DFT results

Dy2 Mo1 O6 in P2/c by r2SCAN → shear modulus 74.6 GPa, Young's modulus of elasticity 194 GPa
Br4 Cl2 Fe4 O10 Pb1 Sr6 in P4̄m2 by r2SCAN+U → shear modulus 15 GPa, Young's modulus of elasticity 42 GPa
Ca1 Ga2 O4 in Pnma by PBEsol → shear modulus 55 GPa, Young's modulus of elasticity 144 GPa
N7 P3 Sb2 in C2/c by r2SCAN → shear modulus 83.2 GPa, Young's modulus of elasticity 204 GPa
YTaRu4Sn2 in P4/mmm by r2SCAN → shear modulus 110 GPa, Young's modulus of elasticity 278 GPa
Cu1 Ni3 Si4 in Pm by r2SCAN → shear modulus 69 GPa, Young's modulus of elasticity 181 GPa
KIn2Sb2 in R-3m by r2SCAN+rVV10 → shear modulus 13 GPa, Young's modulus of elasticity 34 GPa
Tl4PbTe3 in I4/mcm by r2SCAN+rVV10 → shear modulus 18 GPa, Young's modulus of elasticity 46 GPa
C5 Mn1 N2 Si6 in Cmc2₁ by r2SCAN → shear modulus 152 GPa, Young's modulus of elasticity 368 GPa
Cs1 Mn1 Rb1 Te4 Zn2 in Ima2 by r2SCAN+rVV10 → shear modulus 12 GPa, Young's modulus of elasticity 30 GPa
NaY2Hf4C2N5 in R-3m by PBEsol → shear modulus 111 GPa, Young's modulus of elasticity 271 GPa
Cu1 La1 O8 W2 in P1̄ by r2SCAN → shear modulus 38 GPa, Young's modulus of elasticity 101 GPa